Computed values

Mg1 O1, Na_Mg-N_O associate, q = +1, S = 1/2, approximate Cs symmetry; HSE06 (remark: this charge is never the stable one); total spin-up minus spin-down population of the Mg atoms 0.04 electrons; total spin-up minus spin-down population of the N atoms 0.74 electrons; total spin-up minus spin-down population of the Na atoms 0.00 electrons; total spin-up minus spin-down population of the O atoms 0.22 electrons